formula; space group; case; functional; result
hexagonal CaC12; P6/mmm, No. 191; -; rev-vdW-DF2; volume per atom 9.4 Å3/atom
tetragonal CoNi8; I4/mmm, No. 139; -; DFT (r2SCAN); "DOS near EF (about ±0.4 eV) 1.086 states/eV per atom; near-EF spin polarization -74.56 %; maximum local spin moment 2.070 Bohr magnetons"
Fe5CoNi4; -; (110) slab, about 8 Å thick ({310} on the underlying tetragonal axes), with Mn for the outermost Fe; hybrid DFT (HSE06); magnetic moment 2.17 μB per atom
Li2TlMnBr6; P-1; -; PET-OMat-S (machine-learned potential); volume per atom 31.0 Å3/atom
rhombohedral Sc4Pt3Ga; R-3m, No. 166; -; DFT-PBEsol; bulk modulus B0 132 GPa
CdZn4S2Te3; Cm; -; HISS; calculated energy band gap 2.22 eV
orthorhombic TiSi (titanium monosilicide); Cmmm, No. 65; neutral vacant Si site (VSi), 32-atom cell; hybrid DFT (HSE06); DOS near EF (about ±0.4 eV) 0.457 states/eV per atom
monoclinic Ag4HgGe2S7; Cc, No. 9; Ga atom occupying a Ge lattice site (GaGe) (site 1 of 2), 1 in 4; DFT-PBEsol; substitution energy -0.23 eV
tetragonal HfGeO4 (hafnium germanate); I41/amd, No. 141; (100) facet, 10.0 Å film; DFT (r2SCAN); EA 3.59 eV
LiCeCu2P2; P-3m1; (11-20) surface, 4.0 Å film; DFT-PBEsol; magnetic moment 0.17 μB per atom
monoclinic Cu2SiTe3; Cc, No. 9; -; DFT (r2SCAN); calculated energy band gap 0.41 eV
Hf5In2; C2/m; (100) surface, 18.9 Å film; HSE12s; work function Φ 3.64 eV